Relaxed structures from a DFT study of the reaction Si2H6* → 2 SiH3* on Si-terminated NiSi2(111) precovered with 9.5 Cl per nm²

They can include metastable forms and reference structures, such as a clean host or a free molecule. Learned potentials proposed many of the starting structures, and made any amorphous part.

A slab (Cl11Ni36Si72), relaxed in rev-vdW-DF2 with the first 54 atoms held:
119
Lattice="11.5344 0 0 -5.7672 9.9891 0 0 0 30" pbc="T T F"
Si 0 2.22 6
Si 3.845 2.22 6
Si 7.69 2.22 6
Si -1.922 5.55 6
Si 1.922 5.55 6
Si 5.767 5.55 6
Si -3.845 8.879 6
Si 0 8.879 6
Si 3.845 8.879 6
Ni 1.922 1.11 6.785
Ni 5.767 1.11 6.785
Ni 9.612 1.11 6.785
Ni 0 4.44 6.785
Ni 3.845 4.44 6.785
Ni 7.69 4.44 6.785
Ni -1.922 7.769 6.785
Ni 1.922 7.769 6.785
Ni 5.767 7.769 6.785
Si 0 0 7.57
Si 3.845 0 7.57
Si 7.69 0 7.57
Si -1.922 3.33 7.57
Si 1.922 3.33 7.57
Si 5.767 3.33 7.57
Si -3.845 6.659 7.57
Si 0 6.659 7.57
Si 3.845 6.659 7.57
Si 1.922 1.11 9.139
Si 5.767 1.11 9.139
Si 9.612 1.11 9.139
Si 0 4.44 9.139
Si 3.845 4.44 9.139
Si 7.69 4.44 9.139
Si -1.922 7.769 9.139
Si 1.922 7.769 9.139
Si 5.767 7.769 9.139
Ni 0 0 9.924
Ni 3.845 0 9.924
Ni 7.69 0 9.924
Ni -1.922 3.33 9.924
Ni 1.922 3.33 9.924
Ni 5.767 3.33 9.924
Ni -3.845 6.659 9.924
Ni 0 6.659 9.924
Ni 3.845 6.659 9.924
Si 0 2.22 10.709
Si 3.845 2.22 10.709
Si 7.69 2.22 10.709
Si -1.922 5.55 10.709
Si 1.922 5.55 10.709
Si 5.767 5.55 10.709
Si -3.845 8.879 10.709
Si 0 8.879 10.709
Si 3.845 8.879 10.709
Si -1.886 3.315 12.279
Si 1.937 3.32 12.277
Si 5.779 3.313 12.274
Si -3.817 6.638 12.295
Si 0.04 6.626 12.282
Si 3.883 6.626 12.269
Si -5.759 9.978 12.276
Si -1.908 9.974 12.3
Si 1.947 9.973 12.293
Ni 7.722 2.226 13.044
Ni -1.875 5.519 13.038
Ni 1.975 5.531 13.032
Ni 5.805 5.51 13.045
Ni -3.852 8.886 13.035
Ni 0.029 2.207 13.071
Ni 3.84 2.223 13.072
Ni 0.032 8.84 13.056
Ni 3.871 8.837 13.051
Si 5.773 1.108 13.758
Si 9.652 1.073 13.813
Si -1.919 7.736 13.825
Si 1.936 1.103 13.948
Si 0.061 4.432 13.92
Si 7.739 4.425 13.912
Si 1.951 7.721 13.907
Si 5.768 7.709 13.921
Si 3.883 4.436 13.987
Si 7.717 2.148 15.435
Si 5.872 5.447 15.438
Si 2.013 5.55 15.421
Si -3.888 8.797 15.385
Si 0.074 2.173 15.496
Si 3.78 2.224 15.522
Si -1.874 5.465 15.456
Si 3.84 8.736 15.454
Si -0.038 8.81 15.459
Ni 9.643 1.006 16.043
Ni 5.742 1.078 15.972
Ni -2.009 7.693 16.078
Ni 7.785 4.274 16.199
Ni 0.129 4.407 16.197
Ni 5.799 7.608 16.241
Ni 1.819 7.747 16.198
Ni 1.915 0.913 16.266
Ni 3.873 4.453 16.335
Si 7.656 0.062 16.842
Si -1.755 3.187 16.949
Si -1.82 9.855 16.897
Si 5.765 3.195 16.956
Si -0.157 6.599 16.996
Si 5.648 9.792 16.962
Si -3.793 7.286 17.527
Si 1.961 3.967 17.637
Si 4.459 6.313 17.649
Cl 1.925 1.876 18.322
Cl 7.906 5.289 18.275
Cl 2.71 7.482 18.296
Cl -1.2 9.957 18.88
Cl 5.966 2.866 19.001
Cl -1.634 3.018 19.023
Cl 5.135 9.874 18.978
Cl -0.449 6.696 19.051
Cl -3.746 8.181 19.398
Cl 1.965 4.594 19.632
Cl 5.084 6.04 19.619
